When Cu1 Ga1 Mg1 Rh1 (F-43m) is calculated with LDA, the mean atomic volume is 13.4 Å³/atom.

When Pb1 Se5 Sn4 (C2/m) is calculated with LDA, the mean atomic volume is 25.9 Å³/atom.

We ran SG4 on Cu2CdGeSeTe3 (Cm) (+1.5% biaxial strain in the (001) plane) and found that its N(E) within ~0.2 eV of E_F is 0.047 states/eV per atom, its ΔE vs. the undeformed cell is 2.027 meV atom⁻¹ and its average in-plane stress (tensile positive) is 0.838 GPa.

We ran HSE03 on Pb3 S1 Se1 Te2 Zn1 (Pm) and found that its calculated band gap is 1.08 eV.

We ran HSE06 on Ag5 Al1 (P-62m) and found that its N(E) within ~0.2 eV of E_F is 0.229 states/eV per atom.

We ran PBEsol on C4 Cs1 N3 (P-1) and found that its directionally averaged hole effective mass (harmonic mean) is 3.465 m₀, its VRH shear modulus G is 2.03 GPa, its Hill Young's modulus E_H is 5.66 GPa, its highest phonon frequency at q = 0 for the cell used in the calculation is 2237 1/cm, its Poisson's ratio (Hill) is 0.397 and its polycrystalline longitudinal elastic wave velocity v_l is 2.478 km s⁻¹.

When Br1 H8 I1 N2 (P4mm) is calculated with SevenNet-l3i5+D3(BJ) (machine-learned potential), the mean atomic volume is 12.2 Å³/atom.

When Cd1 Ga2 Ti1 (P4/mmm) is calculated with LDA, the mean atomic volume is 15.8 Å³/atom.

We ran GAM on ordered CsBr0.75I0.25 (Cmmm) (remark: doubtful: it includes the strain energy of another functional's geometry) and found that its enthalpy of formation is -1.76 eV per atom.

We ran r2SCAN+rVV10 on D019 WCo3 (P63/mmc) (under biaxial strain of -2% in the (0001) plane) and found that its net spin moment is 0.42 μ_B/atom.

When RbTlO2 (R3m) is calculated with SOGGA, the enthalpy of formation is -1.02 eV per atom.

When Al3PAs2 (P3m1) (at 6 GPa) is calculated with r2SCAN, the mean atomic volume is 20.7 Å³/atom.

When Au3 V1 (P4/mmm) is calculated with PBEsol (remark: not the ground state; doubtful; without LO-TO splitting), the maximum zone-center phonon frequency (no LO-TO splitting) is 248 1/cm.

We ran r2SCAN on ordered Cd0.75Hg0.25Se0.75Te0.25 (Cm) and found that its mean atomic volume is 30.5 Å³/atom.

We ran N12 on S1 Se1 Tl1 Y1 (P-6m2) (-1.2% axial strain in the [0001] direction) and found that its mean clamped-ion dielectric constant is 7.454, its n_∞ (orientational average) is 2.730 and its extraordinary minus ordinary refractive index is 0.100.

When Al1 Ba2 Bi1 O6 (Fm-3m) is calculated with MACE-MPA-0+D3(BJ) (machine-learned potential), the mean atomic volume is 13.8 Å³/atom.